Calculated properties

Crystal, Space group, Functional, Magnetic moment [μ_B/atom]
orthorhombic Sr2Si, "Pnma, No. 62", hybrid DFT (HSE06), 0.00
HfRb2S4, "Pbca, No. 61", r2SCAN+rVV10, 0.00